| crystal | space group | system | functional | remark | result |
|---|---|---|---|---|---|
| W2C (tungsten carbide) | P-31m | substitutional vanadium on the tungsten site, chemical potentials bounded by the elemental phases or spontaneous vacancy formation, competing compounds not considered | optB86b-vdW on r²SCAN geometries | not checked against measurements | heat of solution of bulk vanadium at the W-rich limit -1.04 eV; heat of solution of bulk vanadium at the C-rich limit -1.12 eV |
| Au-Al compound AuAl2 | Fm-3m | In_Al center | optB86b-vdW on r²SCAN geometries | not checked against measurements | solution energy of In relative to bulk In and bulk Al 0.71 eV |